Simulation summary

r2SCAN+rVV10 gives the reaction O-H* + CoCl2(tmeda) → O-CoCl(tmeda)* + HCl (first ligand exchange; tmeda = tetramethylethylenediamine) on α-cristobalite SiO2(101) with single silanols (one OH per surface Si) at 4.9 per nm² (surface supercell of 1.63 nm²) a Co-O bond length of the newly formed bond in the product of 1.87 angstrom.